Computed values

[HSE06 on r²SCAN geometries] amorphous InGaZnO4 (cooled at 3 K/ps), In atom (neighbours O at 2.09, 2.11, 2.13, 2.18 and 2.23 Å; nearest metal Zn at 2.97 Å; 2.16 Å from the defect) at an O vacancy with one H 2.5 Å away (charge 0; as H on metal; the missing O was bonded to 3 In; the metals nearest to the vacant site are In at 2.1 Å, In at 2.1 Å, In at 2.2 Å, Zn at 2.9 Å and Ga at 3.5 Å) (remark: a learned potential made the glass; it may ionize in a larger cell; this form is never the stable one in HSE06): atomic s spin population ρs in the PAW sphere = 0.032 electrons, p spin population ρp inside the atom's PAW sphere = 0.027 electrons, on-site d spin population (PAW sphere) = 0.007 electrons